{"formula": "ordered WSe1.5S0.5", "case": "freestanding sheet", "xc": "PBE", "electron affinity [eV]": 3.62}
{"formula": "Sb2SeTe2", "case": "freestanding sheet", "xc": "PBE+D3(BJ)+SOC", "remark": "doubtful", "electron affinity [eV]": 4.81}